Simulation summary

monoclinic Cu₂TiSTe₂ (C2/m) (with the lattice vectors of Cu₂ZrSTe₂) was studied in r2SCAN, where its average nearest-neighbor distance equals 2.465 Å and its average of the 9 shortest interatomic distances from the Ti site equals 2.848 Å. Cd3ZnSe4 (I-42m) was studied in WC, where its theoretical VBM–CBM gap equals 0.58 eV. HfW2NbSi4 (Pm) was studied in r2SCAN+SOC, where its mean density of states in a window of roughly ±0.2 eV centred on EF equals 0.377 states/eV per atom. tetragonal InB₃P₂Sb₂ (P-4m2) was studied in WC, where its mean density of states in a window of roughly ±0.2 eV centred on EF equals 0.052 states/eV per atom. Within PET-OMAD-S (machine-learned potential), tetragonal CaAg₅Ga (I-4m2) (remark: without LO-TO splitting) is found to have a top zone-centre optical mode of 205 cm-1. monoclinic RuAsTe (P2₁/c) (+3.6% [100]/[010] shear strain) was studied in PBEsol, where its energy difference ΔE with respect to the unstrained lattice equals 8.257 meV atom⁻¹ and its shearing stress (τ) equals 3.768 GPa. LiCuSi4P6 (Cm) was studied in r2SCAN, where its avg. distance from Cu to its 4 NNs equals 2.285 Å and its avg. distance from Li to its 4 NNs equals 2.373 Å. tetragonal FePdCu₂ (P4mm) (uniaxial strain ∥ [100]: +1%) was studied in EAM (force field), where its minimum optical phonon frequency ω_min at the Γ point (imaginary modes negative) equals 119.7 cm-1. Within PET-OMAD-S (machine-learned potential), ZrCu2In (Fm-3m) (at 4 GPa) is found to have a Hill shear modulus of 52.76 GPa, an aggregate Young's modulus Y (VRH) of 140.4 GPa, an elastic tensor component C11 of 180.2 GPa, an elastic tensor component C12 of 117.4 GPa, an elastic tensor component C44 of 74.71 GPa and a Voigt-Reuss-Hill Poisson ratio ν_VRH of 0.331. Within PBEsol, Cu4SnSb (P4/mmm) is found to have a formation energy of 0.11 eV atom⁻¹. Within BEEF-vdW, Ac2Lu2Te5S (Cm) (-2.4% biaxial strain in the (010) plane) is found to have a minimum optical phonon frequency ω_min at the Γ point (imaginary modes negative) of 28.06 cm-1. Within HSE06, rhombohedral Ba₂BiSbO₆ (with the lattice vectors of Sr₂BiSbO₆) is found to have a minimum optical phonon frequency ω_min at the Γ point (imaginary modes negative) of 51.79 cm-1. Within PET-OMat-S (machine-learned potential), orthorhombic Mo₅Al (Cmmm) is found to have a Hill shear modulus of 74.15 GPa, an aggregate Young's modulus Y (VRH) of 199.9 GPa, a Voigt-Reuss-Hill Poisson ratio ν_VRH of 0.348, a vL (polycrystal) of 5.939 km/s, an isotropic aggregate VS of 2.869 km/s and a θD^el of 384.5 K. tetragonal MoNb₂Ru₃ (P4/mmm) was studied in HSEsol, where its mean density of states in a window of roughly ±0.2 eV centred on EF equals 0.949 states/eV per atom. Within HSE06+D3(BJ), triclinic HfAuCl₆ (P-1) is found to have a mean atomic volume of 24.5 A^3/atom. Experimentally, unstrained LaLuO3 (perovskite, Pnma) has a static permittivity of 22 (single crystal). Within PBEsol, orthorhombic lanthanum lutetium oxide (Pnma) (uniaxial strain ∥ [100]: +1%) is found to have a static dielectric constant ε0 of 35.1. Within r2SCAN, cubic Hf₂Ir₆C (Fm-3m) is found to have a formation energy of -0.69 eV atom⁻¹. Within HSE06, cubic Ti₂MoPd (Fm-3m) is found to have a mean density of states in a window of roughly ±0.2 eV centred on EF of 0.273 states/eV per atom and a ⟨vF⟩ of 5.046 10⁵ m/s. Within PET-MAD-S 1.6+D3(BJ) (machine-learned potential), monoclinic Ba₂TiSnO₆ (C2/m) (with the lattice vectors of Ba₂PbSnO₆) is found to have a minimum optical phonon frequency ω_min at the Γ point (imaginary modes negative) of 72.25 cm-1. In2P2S2Te5Se (P1) was studied in r2SCAN, where its theoretical VBM–CBM gap equals 0.98 eV. zinc-blende MgSe (F-43m) was studied in PBEsol, where its lattice thermal conductivity (κxx + κyy + κzz)/3 at room temperature equals 18.40 W/m·K and its mean κ_lat of the monoisotopic crystal at room temperature equals 19.69 W/m·K. Mg2PbGeAs4 (I-4) was studied in PBEsol (remark: without LO-TO splitting), where its top zone-centre optical mode equals 298 cm-1. Ge2SSeTe2 (P3m1) was studied in r2SCAN+D3(BJ), where its mean density of states in a window of roughly ±0.4 eV centred on EF equals 0.464 states/eV per atom. Within PET-OMat-S (machine-learned potential), SnGeSi3 (R3m) is found to have a bulk modulus of 65 GPa.